- Ca1 Ga5 Pd1 Pt1 (Imm2), (100) facet, t$_{film}$ = 9.8 Å: r²SCAN mean distance to the nearest neighbour 2.567 Å, distance between the film's outermost nuclei 9.163 Å, shortest distance between two atoms 2.417 Å